{"formula": "Ca3Cu12O16Pd", "sg": "No. 42", "xc": "HSE06", "volume [A^3/atom]": 10.9}